DFT results

Task: estimate the r2SCAN+rVV10 result for the band of the O-H stretch of weakly hydrogen-bonded OH bonded to Si (one mode per cell) at the reacting site before the step O-SiMe3* + InMe3 → O-InMe2* + SiMe4 (earlier: SiMe3(NMe2) binds at O-H and loses NMe2 as HNMe2) on SiO2(101) (α-cristobalite, 4.9 single silanols/nm²) (1.6 nm² per periodic cell) (remark: not checked against measurements).
Answer: integrated IR absorption intensity per cell, polarised along the surface normal 1.7 km/mol

Q: What does rev-vdW-DF2 give for the band of the C-O stretch of O bonded to C and two Mo (the highest in wavenumber of 3 such; one mode per cell) at the reacting site after the step Ru(dmbd)(CO)3 → Ru(dmbd)(CO)2* + CO* (dmbd = 2,3-dimethylbutadiene) on bare Mo(110) (1.1 nm² cell) (remark: not checked against measurements; the product may have lower forms)?
A: The integrated IR absorption intensity per cell, polarised along the surface normal is 12 km/mol.